DFT results

DFT (PBE) run on TiMo2 (Fmmm), (010) surface, 11.4 Å film finished: average nearest-neighbour interatomic distance = 2.693 Å, vertical distance between the film's topmost and bottommost nuclei = 9.172 Å, smallest interatomic separation = 2.650 Å
r2SCAN+rVV10 run on AlB5N6 (#189) finished: B0 = 135 GPa
r2SCAN+D3(BJ) run on K2PO3F (Pnma), neutral K vacancy (7-fold site), 28-atom cell finished: cell spin magnetic moment = 1 μ_B, largest on-site spin moment = 0.096 μ_B
DFT (PBE) run on Ge5Si2C (P3m1), (11-20) surface, 7.5 Å film finished: computed band gap = 0.37 eV
r2SCAN+D4 run on BiSb3Se3Te3, neutral vacant selenium site (VSe) (next to 1 Bi and 5 Sb) in a sheet, 20 atoms per supercell, pure elements as reference (remark: doubtful: it includes the strain energy of another functional's geometry) finished: E_form = 1.95 eV
DFT-LDA run on Ga4AlAs2PSb2 (#8) finished: volume = 24.0 Å³ per atom
SevenNet-l3i5 (machine-learned potential) run on MgCdZnS3 (#36) finished: formation energy from the elements = -0.94 eV/atom
DFT (PBEsol) run on SnC3Si8 (C222) finished: average DOS within approximately ±0.4 eV of the Fermi level = 0.139 states/eV per atom, enthalpy of mixing ΔH_mix from the I41/amd end members SnSi2 and CSi2 = 161.7 meV per atom
PBE0@PBE run on MgCdTe2 (#122) finished: computed band gap = 3.01 eV
MACE-MPA-0 (machine-learned potential) run on Ta5NbC2N (P1) finished: volume = 13.9 Å³ per atom
PET-OMat-S (machine-learned potential) run on Ge5SiN8 (Pm), neutral N vacancy (site 7 of 8), 28-atom cell, from the pure elements finished: E_form = 2.31 eV
DFT (PBEsol) run on BaAg2Ga(11-20) surface (#166), 6.9 Å thick film finished: vacuum work function = 3.31 eV
DFT (PBE) run on Ca2Ir2SO5 (#8) finished: volume = 12.8 Å³ per atom
PBE+D3(BJ) run on Ta2Se (#129), bromine atom occupying a selenium lattice site (BrSe), substitution level 1/8 finished: average DOS within approximately ±0.4 eV of the Fermi level = 0.589 states/eV per atom
r2SCAN meta-GGA run on Zr3CN (#161), oxygen atom occupying a nitrogen lattice site (ON), substitution level 1/6 finished: average DOS within approximately ±0.4 eV of the Fermi level = 0.566 states/eV per atom
HSEsol run on InAl2NP2 (P3m1) finished: computed band gap = 0.00 eV
PBE+D3(BJ) run on V2CO2 (#119), 2D sheet, 2-layer-thick film finished: magnetic moment per atom = 0.15 μB/atom
DFT (PBE) run on CoNi2Al3 (#65) finished: volume = 12.0 Å³ per atom
HSE06@PBE run on lithium zinc orthogermanate (#12) finished: computed band gap = 4.49 eV
DFT (PBE) run on Li2HgI4 (P-42m) finished: B0 = 10 GPa
MACE-MPA-0 (machine-learned potential) run on face-centered cubic platinum, substitutional ruthenium impurity (RuPt), substitution level 1/27 finished: ΔE_sub = -0.04 eV
DFT-LDA run on InAl2Sb3 (I-4m2), neutral In-on-Al antisite, 30-atom cell, from the pure elements (remark: doubtful: it includes the strain energy of another functional's geometry) finished: E_form = 0.05 eV
DFT-LDA run on indium(II) selenide (#160), 2D sheet, 2-layer-thick film finished: conduction-band effective mass = 0.14 m₀
DFT-LDA run on D022 titanium trialuminide(1 0 0) surface, 5.7 Å thick film finished: average nearest-neighbour interatomic distance = 2.676 Å, vertical distance between the film's topmost and bottommost nuclei = 3.848 Å, smallest interatomic separation = 2.630 Å
rev-vdW-DF2 run on HfPtSe4 (#164) finished: cell parameter a = 3.736 Å, c = 11.52 Å
DFT (PBE) run on Sc2InAlN4 (#166), neutral native nitrogen interstitial (N(i)), supercell of 32 atoms finished: computed max. energy gap near EF = 0.262 eV, computed highest occupied to lowest unoccupied eigenvalue gap = 0.000 eV
PBE0@PBE run on Mg2SO(1 1 0) surface (#123), 9.7 Å thick film finished: computed band gap = 5.17 eV
SevenNet-0 (machine-learned potential) run on Sr3Nb2TiO9 (P-3m1), neutral Nb-on-Sr antisite (site 1 of 2), 30-atom cell, from the pure elements finished: E_form = 6.10 eV
r2SCAN meta-GGA run on BaFe2Al9 (P6/mmm), Cr substituting for Fe, 1 in 4 (remark: doubtful) finished: average DOS within approximately ±0.4 eV of the Fermi level = 0.371 states/eV per atom, near-EF spin polarization = -24.25 %, cell spin magnetic moment = 3.983 μ_B, largest on-site spin moment = 2.548 μ_B
DFT (PBEsol) run on Na2SrCdSb2 (#26) finished: B0 = 31 GPa
DFT-LDA run on K2Pb7 (#164) finished: computed band gap = 0.00 eV
r2SCAN meta-GGA run on TiHfCN (#166), neutral vacant carbon site (VC), supercell of 32 atoms finished: average DOS within approximately ±0.4 eV of the Fermi level = 0.304 states/eV per atom